HfAl3 [I4/mmm, tetragonal], TiAl3-type (D0_22), 0.2 at.% Al-rich / RPBE + dilute-defect thermodynamics (remark: the same calculation in r2SCAN missed its lab check on diffusion in compounds) / total effective activation energy (vacancy formation plus migration) for diffusion perpendicular to the c axis by Al vacancies at 300 °C: 3.51 eV / total effective activation energy (vacancy formation plus migration) for diffusion perpendicular to the c axis by Hf vacancies at 300 °C: 3.01 eV / Arrhenius activation energy of D⊥c for the Al antisite-vacancy pair at 300 °C, including defect formation and migration: 2.84 eV / Arrhenius activation energy of D⊥c for the Hf antisite-vacancy pair at 300 °C, including defect formation and migration: 6.41 eV / effective Ea of diffusion by the divacancy mechanism at 300 °C, basal plane, sum of formation and migration energies: 3.75 eV / Ea,eff(Al_i, basal, 300 °C), formation + migration: 1.53 eV